crystal; symmetry; method; remark; density [g/cm³]; mean distance to the nearest neighbour [Å]; lattice constant a [Å]; lattice constant c [Å]; mean distance from the Mn site to its 12 nearest neighbours [Å]
tetragonal MnNb₂Rh₃; P4/mmm, No. 123; r2SCAN; not the ground state; 10.02; 2.704; 2.909; 10.76; 2.735